Simulation summary

bare (0001)-oriented ruthenium surface, surface Ru atom (bonded to 9 Ru, and to 2 C of the adsorbate; 0.1 Å above the adsorbate-free surface's top heavy atom) beside reacted Ru(EtCp)2 (rearranged), θ = 0.99 nm⁻² / PBEsol ΔSCF on r2SCAN+rVV10 geometries (remark: its lab check passed, but had no case like this; other products may be lower) / core-level Ru 3d5/2 binding energy (from the Fermi level, calibrated to one measured line): 279.73 eV / core-level Ru 3d5/2 binding-energy shift (relative to the substrate's own line): -0.26 eV